1. Li$_4$ICl$_3$ in Pmn2$_1$, orthorhombic: DFT (r2SCAN) volume 23.2 Å³ per atom
2. GaCdSbO$_5$ in C2/c, monoclinic: DFT (r2SCAN) mean atoms-in-molecules (AIM) basin volume for Cd 15.2 Å^3, mean atoms-in-molecules (AIM) basin volume for Ga 8.6 Å^3, mean atoms-in-molecules (AIM) basin volume for Sb 8.8 Å^3, mean atoms-in-molecules (AIM) basin volume for O 13.5 Å^3